optB88-vdW run on beta-lutetium pyrosilicate, +2% biaxial strain in the (001) plane (remark: doubtful) finished: hole mass (harmonic mean over directions) = 2.039 m_e
GLLB-SC run on arsenic trisulfide [#2] finished: hole mass (harmonic mean over directions) = 1.253 m_e
GGA-PBEsol run on β-Zn2V2O7 [C2/m], -3.6% uniaxial strain along [100], other dimensions held finished: hole mass (harmonic mean over directions) = 2.563 m_e, energy relative to the unstrained cell = 9.349 meV/atom, uniaxial stress, positive in tension = -6.811 GPa
DFT-LDA run on ZrPI [P3m1] finished: hole mass (harmonic mean over directions) = 0.747 m_e, shear modulus (Hill average) = 25.54 GPa, Young's modulus (Hill average) = 61.71 GPa, elastic constant C11 = 101.1 GPa, elastic constant C12 = 22.66 GPa
SCAN run on silica [#33] (remark: doubtful) finished: hole mass (harmonic mean over directions) = 2.268 m_e
GGA-PBEsol run on La2AlTaO7 [#65] (remark: doubtful) finished: hole mass (harmonic mean over directions) = 1.371 m_e
GGA-PBE run on Sr2HfSnO6 [#12], at 8 GPa (remark: doubtful) finished: hole mass (harmonic mean over directions) = 2.104 m_e
rev-vdW-DF2 run on ordered MoSe0.25Te1.75 [#156], +1% biaxial strain in the (0001) plane finished: hole mass (harmonic mean over directions) = 1.320 m_e, energy relative to the unstrained cell = 2.239 meV/atom, mean in-plane stress, positive in tension = 1.514 GPa